| crystal | symmetry | system | method | remark | result |
|---|---|---|---|---|---|
| Zr6Mn7 | R-3m | (10-11) surface, 12.5 Å film | DFT (PBEsol) | - | density of states within about 0.2 eV of the Fermi energy 1.263 states/eV per atom |
| tetragonal Ag2CuSbSe4(100) slab | I-42m, no. 121 | 14.3 Å thick layer | DFT (PBEsol) | - | density of states within about 0.2 eV of the Fermi energy 0.433 states/eV per atom |
| hexagonal Zr2PdAl3 intermetallic | P6_3/mmc, no. 194 | (10-10) facet, 9.2 Å thick layer | HSE06 hybrid DFT | - | density of states within about 0.2 eV of the Fermi energy 0.718 states/eV per atom |
| Co4Pt5Zn | P4/mmm | (110) surface, 7.6 Å film | DFT (PBEsol) | - | density of states within about 0.2 eV of the Fermi energy 1.271 states/eV per atom; DOS spin polarization near E_F -61.59 %; highest spin magnetic moment among all atomic sites 2.044 Bohr magnetons |
| tetragonal TiAgAl2 intermetallic | P4mm, no. 99 | (110) facet, 6.3 Å thick layer | HSE06 hybrid DFT | - | density of states within about 0.2 eV of the Fermi energy 0.376 states/eV per atom |
| tetragonal RuRhNi2 intermetallic | I-4m2, no. 119 | - | mTASK | - | density of states within about 0.2 eV of the Fermi energy 0.951 states/eV per atom; ⟨v_F⟩ 3.770 10⁵ m/s |
| Fe3Pt | I4/mmm | (100) surface, 7.3 Å film | DFT (PBEsol) | - | density of states within about 0.2 eV of the Fermi energy 1.066 states/eV per atom; DOS spin polarization near E_F -56.98 %; highest spin magnetic moment among all atomic sites 2.982 Bohr magnetons |
| hexagonal titanium vanadium carbide Ti2VC(11-20) slab | P6_3/mmc, no. 194 | 5.9 Å thick layer | HSE06 hybrid DFT | - | density of states within about 0.2 eV of the Fermi energy 0.350 states/eV per atom |
| LaPd4Sn6 intermetallic | - | (001) thin film, ~10 Å thick, indexed on the ordered crystal's axes, outermost Sn replaced by Ge | HSE06 hybrid DFT | doubtful | density of states within about 0.2 eV of the Fermi energy 0.261 states/eV per atom |
| hexagonal magnesium palladium aluminum germanide Mg3PdAl3Ge2(10-10) slab | P-62m, no. 189 | 11.7 Å thick layer | MS-PBEl | - | density of states within about 0.2 eV of the Fermi energy 0.279 states/eV per atom |
| tetragonal TiTaNbRu3 intermetallic | P4mm, no. 99 | (110) facet, 4.3 Å thick layer | r2SCAN+SOC | - | density of states within about 0.2 eV of the Fermi energy 0.773 states/eV per atom |
| BaInP | Pnma | (100) surface, 7.6 Å film | r2SCAN+SOC | doubtful | density of states within about 0.2 eV of the Fermi energy 0.310 states/eV per atom |
| hexagonal Cu5Al intermetallic | P-62m, no. 189 | (10-10) facet, 11.5 Å thick layer | r2SCAN+D4 | - | density of states within about 0.2 eV of the Fermi energy 0.358 states/eV per atom |
| cubic manganese iridium silicide Mn2IrSi(110) slab | F-43m, no. 216 | 6.1 Å thick layer | DFT (PBEsol) | doubtful | density of states within about 0.2 eV of the Fermi energy 0.964 states/eV per atom; DOS spin polarization near E_F -2.39 %; highest spin magnetic moment among all atomic sites 3.178 Bohr magnetons |
| NbMnCoGa intermetallic | - | (110) thin film, roughly 10 Å in thickness, outermost Co sites occupied by Rh | r2SCAN meta-GGA | - | density of states within about 0.2 eV of the Fermi energy 0.880 states/eV per atom; DOS spin polarization near E_F -33.15 %; highest spin magnetic moment among all atomic sites 3.373 Bohr magnetons |
| LaPdAs | P63/mmc | (11-20) surface, 6.5 Å film | DFT (PBEsol) | - | density of states within about 0.2 eV of the Fermi energy 0.226 states/eV per atom |